First-principles data

crystal & symmetry & system & method & result \\
\hline
Cd$_2$HgSeTe$_2$ & Cm & +3.38% shear strain between [001] and [010] & HSE06 & mean distance to the closest neighbouring atom 2.723 Å; min. Te–1NN distance 2.814 Å; longest Te bond length in the first coordination shell 2.847 Å \\
SrAg2SiS3Se & P1 & on the lattice of BaAg2SiS3Se & r2SCAN & mean distance to the closest neighbouring atom 2.385 Å; mean Sr-site bond distance (CN = 8) 3.325 Å \\
YNb2Ge2 & I4/mmm & on the lattice of YV2Ge2 & r2SCAN & mean distance to the closest neighbouring atom 2.560 Å; mean Nb-site bond distance (CN = 8) 2.666 Å \\
MgTe & R$\bar{3}$m & -3% uniaxial strain along [11-20], other dimensions held & r²SCAN+D3(BJ) & mean distance to the closest neighbouring atom 2.751 Å; min. Mg–1NN distance 2.751 Å; longest Mg bond length in the first coordination shell 2.887 Å \\
Sn5MgS4Te2 & P3m1 & on the lattice of Cd5MgS4Te2 & PBEsol & mean distance to the closest neighbouring atom 2.658 Å; mean Sn-site bond distance (CN = 4) 2.783 Å \\
TaAuNi$_2$ & I4/mmm & on the lattice of TaRhNi2 & r2SCAN & mean distance to the closest neighbouring atom 2.615 Å; mean Au-site bond distance (CN = 12) 2.632 Å \\
GaNbO$_4$ & Cmcm & on the lattice of LuNbO4 & r2SCAN & mean distance to the closest neighbouring atom 1.865 Å; mean Ga-site bond distance (CN = 6) 2.137 Å \\
ScHOSe & P2$_1$/m & on the lattice of YHOSe & r2SCAN & mean distance to the closest neighbouring atom 1.739 Å; mean Sc-site bond distance (CN = 3) 2.291 Å \\
CoBi & P6$_3$/mmc & on the lattice of CoSb & PBEsol & mean distance to the closest neighbouring atom 2.551 Å; mean Bi-site bond distance (CN = 6) 2.551 Å \\
GaAlN$_2$ & R3m & +2% biaxial strain in the (0001) plane, other dimensions held & r2SCAN & mean distance to the closest neighbouring atom 1.923 Å; min. N–1NN distance 1.895 Å; longest N bond length in the first coordination shell 1.975 Å \\
MnBeZn$_2$O$_4$ & I$\bar{4}$2m & on the lattice of MgBeZn2O4 & HSE06 & mean distance to the closest neighbouring atom 1.774 Å; mean Mn-site bond distance (CN = 4) 2.033 Å \\
AuAs$_3$O$_8$ & C2/m & - & r2SCAN & mean distance to the closest neighbouring atom 1.724 Å; cell parameter a 8.087 Å \\
Hf5ZrO6 & P-6 & +3% shear strain between [1-100] and [0001] & r2SCAN & mean distance to the closest neighbouring atom 2.150 Å; min. Zr–1NN distance 2.232 Å; longest Zr bond length in the first coordination shell 2.297 Å \\
ScInN$_2$ & P$\bar{4}$m2 & +1.5% uniaxial strain along [001], other dimensions held & r2SCAN & mean distance to the closest neighbouring atom 2.133 Å; min. N–1NN distance 2.116 Å; longest N bond length in the first coordination shell 2.186 Å \\
2H-NbS$_2$ & - & +2.25% shear strain between [1-100] and [0001] & r²SCAN+D3(BJ) & mean distance to the closest neighbouring atom 2.469 Å; min. S–1NN distance 2.469 Å; longest S bond length in the first coordination shell 2.475 Å \\
CdZn$_5$O$_6$ & P31m & on the lattice of MgZn5O6 & r2SCAN & mean distance to the closest neighbouring atom 1.949 Å; mean Cd-site bond distance (CN = 4) 2.156 Å \\
GaAl$_3$BAs$_5$ & R3m & -2.25% biaxial strain in the (0001) plane, other dimensions held & HSE06 & mean distance to the closest neighbouring atom 2.306 Å; min. Ga–1NN distance 2.376 Å; longest Ga bond length in the first coordination shell 2.418 Å \\
LiRh2NiC & P4/mmm & on the lattice of MgRh2NiC & r2SCAN & mean distance to the closest neighbouring atom 2.114 Å; mean Li-site bond distance (CN = 12) 2.795 Å \\
coesite (SiO$_2$) & - & +1% biaxial strain in the (010) plane, other dimensions held & r2SCAN & mean distance to the closest neighbouring atom 1.615 Å; min. Si–1NN distance 1.605 Å; longest Si bond length in the first coordination shell 1.625 Å \\
InAl$_4$As$_4$Sb & I$\bar{4}$m2 & on the lattice of GaAl4As4Sb & r2SCAN & mean distance to the closest neighbouring atom 2.473 Å; mean In-site bond distance (CN = 4) 2.585 Å \\
LuPt$_2$Si$_2$ & I4/mmm & on the lattice of LuCr2Si2 & PBEsol & mean distance to the closest neighbouring atom 2.443 Å; mean Pt-site bond distance (CN = 8) 2.556 Å \\
Ru$_3$Si & Fm$\bar{3}$m & on the lattice of Fe3Si & r2SCAN & mean distance to the closest neighbouring atom 2.435 Å; mean Ru-site bond distance (CN = 8) 2.435 Å \\
Mg$_2$ZnO$_3$ & Immm & +3.6% shear strain between [010] and [100] & r2SCAN & mean distance to the closest neighbouring atom 2.096 Å; min. O–1NN distance 2.090 Å; longest O bond length in the first coordination shell 2.141 Å \\
Sc2NiAs & Amm2 & -3% biaxial strain in the (001) plane, other dimensions held & r2SCAN & mean distance to the closest neighbouring atom 2.551 Å; min. Sc–1NN distance 2.646 Å; longest Sc bond length in the first coordination shell 2.925 Å \\
AgZn2InSe4 & I-42m & -4.5% biaxial strain in the (001) plane, other dimensions held & HSE06 & mean distance to the closest neighbouring atom 2.443 Å; min. Ag–1NN distance 2.551 Å; longest Ag bond length in the first coordination shell 2.551 Å \\
Cu$_2$SnS$_3$ & Imm2 & +2% biaxial strain in the (001) plane, other dimensions held & r2SCAN & mean distance to the closest neighbouring atom 2.348 Å; min. S–1NN distance 2.319 Å; longest S bond length in the first coordination shell 2.539 Å \\
Cd$_3$HgS$_2$Se$_2$ & R3m & +3.38% shear strain between [0001] and [11-20] & HSE06 & mean distance to the closest neighbouring atom 2.581 Å; min. Cd–1NN distance 2.550 Å; longest Cd bond length in the first coordination shell 2.666 Å \\
In$_4$N$_2$PSb & P3m1 & on the lattice of In4N2PAs & r2SCAN & mean distance to the closest neighbouring atom 2.304 Å; mean Sb-site bond distance (CN = 4) 2.727 Å \\
Mg$_6$CdO$_7$ & I4/mmm & on the lattice of Mg6ZnO7 & r2SCAN & mean distance to the closest neighbouring atom 2.038 Å; mean Cd-site bond distance (CN = 6) 2.174 Å \\
Fe$_4$Ir & I4/m & +3% uniaxial strain along [110], other dimensions held & r2SCAN & mean distance to the closest neighbouring atom 2.524 Å; min. Fe–1NN distance 2.513 Å; longest Fe bond length in the first coordination shell 3.057 Å \\
IrAs$_2$ & P2$_1$/c & on the lattice of CoAs2 & r2SCAN & mean distance to the closest neighbouring atom 2.336 Å; mean Ir-site bond distance (CN = 6) 2.374 Å \\
Sc$_2$SiAl & Pmma & on the lattice of Sc2GaAl & r2SCAN & mean distance to the closest neighbouring atom 2.803 Å; mean Si-site bond distance (CN = 8) 2.839 Å \\